Computed values

Q: What does PBEsol on r²SCAN geometries give for (0001) intrinsic stacking fault of type I2 with an F interstitial in Ti (P6₃/mmc) (remark: not checked against measurements; the reference site may not be converged)?
A: The defect–fault interaction energy at the energetically preferred fault site, negative if attractive is -0.212 eV.

Q: What does PBEsol on r²SCAN geometries give for Os substituting for Ru at the (101̄1) coherent twin boundary in Ru (P6₃/mmc) (remark: not checked against measurements)?
A: The segregation energy at the smaller site in the fault plane (negative = bound) is 0.030 eV.

Task: estimate the rev-vdW-DF2 result for Rh substituting for one Si atom at a depth of 0.6 Å in Co/Si-terminated CoSi(100) (remark: this method missed its lab check on pure metals).
Answer: impurity segregation energy, E(this site) − E(same site type 4.4 Å deep) -0.50 eV

Task: estimate the BEEF-vdW on rescaled rev-vdW-DF2 geometries result for W_Al in NiAl(100) (Al-terminated, top-plane site) (remark: the same calculation in rev-vdW-DF2 missed its lab check on pure metals).
Answer: impurity segregation energy, E(this site) − E(same site type 5.7 Å deep) 0.10 eV